[rev-vdW-DF2] Mo(OH)Cl4* on tetragonal MoSi2(110) (Mo/Si termination): d(Mo–O) in the adsorbate = 2.05 angstrom, d(O–H) in the adsorbate = 0.98 angstrom